DFT results

1. InSi2VO8 (space group I-4m2), neutral vanadium on the Si site (site 1 of 2), calculated in a cell of 36 atoms: LDA+U total spin moment per cell 1 Bohr magnetons, largest single-site spin moment (m_max) 1.013 Bohr magnetons
2. SnMgTiTe4, neutral Sn-on-Mg antisite in a sheet, 28-atom cell: PBE N(E) within ~0.4 eV of EF 0.547 states/eV per atom, spin polarisation near the Fermi level 35.32 %, total spin moment per cell 2.119 Bohr magnetons, largest single-site spin moment (m_max) 0.474 Bohr magnetons
3. ScCo2Si2 (space group I4/mmm), (100) surface, 3.7 Å film: PBE N(E) within ~0.2 eV of EF 0.922 states/eV per atom
4. Si2GeN4 (space group P21/m): HSE06 (remark: doubtful: it includes the strain energy of another functional's geometry) mixing enthalpy with respect to P63/m Si3N4 and P63/m Ge3N4 8.346 meV atom⁻¹
5. TaNbCo4 (space group F-43m), neutral Co monovacancy (VCo), calculated in a cell of 24 atoms: PBE N(E) within ~0.4 eV of EF 1.553 states/eV per atom
6. (100)-oriented CaC2-type LuC2 surface, 7.0 Å thick film: PBEsol surface energy 1.47 J m-2
7. MoSeTe (space group Pmma), freestanding sheet, layer count 1: LDA EA 4.05 eV
8. (11-20)-oriented MoRu surface (space group P-6m2), 6.9 Å thick film: BLYP E_vac − EF 3.44 eV
9. (11-20)-oriented wurtzite InSb surface, 6.8 Å thick film: MACE-MPA-0 (machine-learned potential) surface energy 0.36 J m-2
10. (11-20)-oriented InGaAlAs3 surface (space group P3m1), 4.1 Å thick film: PBEsol surface energy 0.54 J m-2
11. Ta3PtS8, freestanding sheet: PBE E_form -0.78 eV per atom
12. MnZrO3 (space group R3c), In substituting for Mn (InMn), substituted fraction x = 1/8: PBE calculated maximum gap around the Fermi energy 0.789 eV, calculated energy of the lowest unoccupied state relative to the highest occupied state 0.201 eV
13. ZnAl2 (space group P-3m1), Mg substituting for Zn (MgZn), in-plane biaxial strain of -3%, (0001) orientation (pseudocubic {111}), 1-in-9 substitution: LAK (remark: doubtful: it includes the strain energy of another functional's geometry) substitution energy E_sub -0.02 eV
14. (0001)-oriented RbMo3Te3 surface (space group P6_3/m), 11.4 Å thick film: PBEsol E_vac − EF 4.29 eV
15. Na6SnWO8 (space group P2), neutral Na monovacancy (VNa) (site 2 of 6), calculated in a cell of 32 atoms: r2SCAN total spin moment per cell 1 Bohr magnetons, largest single-site spin moment (m_max) 0.270 Bohr magnetons
16. Cs2Ag4Cl4IBr (space group Pm): HSE06@PBE calculated band gap 3.38 eV
17. Nb4CN (space group P2_1/m): rVV10 N(E) within ~0.4 eV of EF 0.442 states/eV per atom
18. BaCaF2Cl2 (space group Imma): WC me* 0.52 m_e
19. CoAgSn2 (space group Pmn21): PBEsol N(E) within ~0.2 eV of EF 0.429 states/eV per atom
20. GeSi5N8 (space group R-3m), Sb substituting for Ge (SbGe), substituted fraction x = 1/4: LDA (remark: doubtful) total spin moment per cell 0.269 Bohr magnetons, largest single-site spin moment (m_max) 0.017 Bohr magnetons
21. Sn3PbSe2S2 (space group P4/mmm): HSE06 (remark: doubtful: it includes the strain energy of another functional's geometry) mixing enthalpy with respect to Pm-3m Sn3PbSe4 and Pm-3m Sn3PbS4 16.17 meV atom⁻¹
22. SnGeO2 (space group P4/nmm), neutral O self-interstitial (O_{i}), 32-atom cell, chemical potentials of the pure elements: r2SCAN (remark: doubtful: it includes the strain energy of another functional's geometry) defect formation energy -2.37 eV
23. In3Se2S (space group Cm): PBE+D3(BJ) unit-cell edge length a 16.54 Å, unit-cell edge length b 3.974 Å, c-axis length 12.30 Å, mass density 5.284 g cm⁻³, mean NN distance 2.603 Å, ∠(a, c) of the conventional cell 123.9 °
24. RbAlSiO4 (space group P6_3), neutral Si monovacancy (VSi), 42-atom cell, chemical potentials of the pure elements: PET-OMat-S (machine-learned potential) defect formation energy 15.68 eV
25. In2Ga4P3As3 (space group P1): r2SCAN volume per atom 23.2 Å3/atom
26. SnSiO4 (space group P-42_1m), Nb substituting for Sn (NbSn), substituted fraction x = 1/4: WC (remark: doubtful: it includes the strain energy of another functional's geometry) substitution energy E_sub -3.07 eV
27. (010)-oriented SnGeSTe surface (space group Cm), 8.4 Å thick film: BLYP EA 3.63 eV
28. (100)-oriented rutile RhO2 surface, 6.7 Å thick film: LDA (remark: doubtful: it includes the strain energy of another functional's geometry) surface energy 2.06 J m-2
29. SnGe2SeTe2 (space group P3m1): PBEsol volume per atom 26.0 Å3/atom
30. (11-20)-oriented Y2O2Se surface (space group P-3m1), 7.7 Å thick film: PET-OMAD-S (machine-learned potential) surface energy 1.12 J m-2
31. Hf2SnS6 (space group C2/m), freestanding sheet, layer count 1: r²SCAN+D3(BJ) calculated band gap 1.46 eV
32. (100)-oriented Ti2SiGe surface (space group C2/m), 4.3 Å thick film: PBE N(E) within ~0.2 eV of EF 0.534 states/eV per atom